Computed values

tetragonal ScNi4Si2 in P42/mnm, no. 136 by r2SCAN → ħω_p 3.47 eV, rms electron group velocity at EF 2.62 ×10⁵ m/s, resistivity–mean free path product (ρλ) 12.2 ×10⁻¹⁶ Ω m², plasma frequency along the direction where it is lowest 2.99 eV, ħω_p (max) 4.29 eV, resistivity scaling figure of merit ρλ for the best axis 9.08 ×10⁻¹⁶ Ω m²
tetragonal Ni15IrZn4 in P4/mmm, no. 123 by r2SCAN → ħω_p 3.92 eV, rms electron group velocity at EF 3.08 ×10⁵ m/s, resistivity–mean free path product (ρλ) 12.2 ×10⁻¹⁶ Ω m², plasma frequency along the direction where it is lowest 3.21 eV, ħω_p (max) 4.23 eV, resistivity scaling figure of merit ρλ for the best axis 9.98 ×10⁻¹⁶ Ω m²
monoclinic Ba4SrAg2 in P21/m, no. 11 by r2SCAN → ħω_p 1.54 eV, rms electron group velocity at EF 2.21 ×10⁵ m/s, resistivity–mean free path product (ρλ) 49.9 ×10⁻¹⁶ Ω m², plasma frequency along the direction where it is lowest 1.18 eV, ħω_p (max) 1.86 eV, resistivity scaling figure of merit ρλ for the best axis 33.8 ×10⁻¹⁶ Ω m²
rhombohedral MgPt6Ga8 in R-3, no. 148 by r2SCAN → ħω_p 4.96 eV, rms electron group velocity at EF 8.55 ×10⁵ m/s, resistivity–mean free path product (ρλ) 18.1 ×10⁻¹⁶ Ω m², plasma frequency along the direction where it is lowest 4.35 eV, ħω_p (max) 5.24 eV, resistivity scaling figure of merit ρλ for the best axis 16.7 ×10⁻¹⁶ Ω m²
orthorhombic Sm2AlGe3 in Pnma, no. 62 by r2SCAN → ħω_p 2.54 eV, rms electron group velocity at EF 3.70 ×10⁵ m/s, resistivity–mean free path product (ρλ) 30.7 ×10⁻¹⁶ Ω m², plasma frequency along the direction where it is lowest 1.86 eV, ħω_p (max) 3.29 eV, resistivity scaling figure of merit ρλ for the best axis 18.5 ×10⁻¹⁶ Ω m²
monoclinic ordered PdSn0.75Si0.25 in Pm, no. 6 by r2SCAN → ħω_p 5.04 eV, rms electron group velocity at EF 8.32 ×10⁵ m/s, resistivity–mean free path product (ρλ) 16.7 ×10⁻¹⁶ Ω m², plasma frequency along the direction where it is lowest 4.81 eV, ħω_p (max) 5.41 eV, resistivity scaling figure of merit ρλ for the best axis 15.2 ×10⁻¹⁶ Ω m²
monoclinic Ba6RhN2 in C2/m, no. 12 by r2SCAN+rVV10 → ħω_p 1.61 eV, rms electron group velocity at EF 3.13 ×10⁵ m/s, resistivity–mean free path product (ρλ) 63.0 ×10⁻¹⁶ Ω m², plasma frequency along the direction where it is lowest 1.13 eV, ħω_p (max) 2.08 eV, resistivity scaling figure of merit ρλ for the best axis 39.1 ×10⁻¹⁶ Ω m²
orthorhombic YRu2B2 in Fddd, no. 70 by r2SCAN → ħω_p 2.88 eV, rms electron group velocity at EF 4.25 ×10⁵ m/s, resistivity–mean free path product (ρλ) 27.0 ×10⁻¹⁶ Ω m², plasma frequency along the direction where it is lowest 1.72 eV, ħω_p (max) 3.50 eV, resistivity scaling figure of merit ρλ for the best axis 19.5 ×10⁻¹⁶ Ω m²